rev-vdW-DF2 gives Sb2TiAlO6 (Pmm2) an E_f of -2.21 eV per atom.